Computed values

Crystal; System; Functional; Remark; Segregation energy from an interstitial site in bulk IrAl (negative if bound) (most stable site) [eV]
interstitial F at the metastable form of the coincidence interface of IrAl(110) with O-terminated α-quartz SiO2(0001); one solute atom per 1.27 nm², matched at 10:6 surface cells, rotated by 0°, SiO2 strained by 1.4% and -0.6%; PBEsol; "not checked against measurements; an idealized interface, with no sites tried inside the SiO2; the partner has distorted; the clean interface may be only metastable"; -5.60